DFT results

crystal & space group & case & method & remark & γ$_{surf}$ [J/m^2] \\
\hline
WTc$_{3}$ (0001) & P6$_{3}$/mmc, #194 & - & DFT-r2SCAN & - & 2.4 \\
Pd$_{3}$B$_{2}$ (10-14) & R-3c, #167 & - & DFT-r2SCAN & - & 1.5 \\
ordered Ta$_{0.75}$Nb$_{0.25}$ (1 1 1) & Fm-3m, #225 & - & r²SCAN+rVV10 & - & 3.1 \\
La2AlIrO6 & P21/c & (011) surface & DFT-r2SCAN & - & 1.8 \\
Li$_{4}$Ca$_{3}$Ge$_{2}$N$_{6}$ (2 0 -1) & C2/m, #12 & - & DFT-r2SCAN & - & 0.8 \\
ThB$_{2}$C (0001) & R-3m, #166 & - & DFT-r2SCAN & - & 2.0 \\
Pt$_{2}$CoGa (1 1 0) & I4/mmm, #139 & - & DFT-r2SCAN & - & 1.8 \\
PtBi & Pmma & (001) surface & optB86b-vdW & - & 0.6 \\
BaHf$_{2}$SnS$_{6}$ (1 0 -1) & P2$_{1}$/m, #11 & - & r²SCAN+rVV10 & - & 0.5 \\
Cs$_{11}$LiPd$_{6}$I$_{12}$Cl$_{24}$ (0 0 1) & P1, #1 & - & DFT-r2SCAN & - & 0.1 \\
Cs$_{3}$C$_{8}$ (0001) & R-3m, #166 & - & r²SCAN+rVV10 & - & 0.3 \\
BaAu$_{2}$Te$_{2}$ (1 1 3) & Fmmm, #69 & - & r²SCAN+rVV10 & perhaps lowered by a distortion & 0.4 \\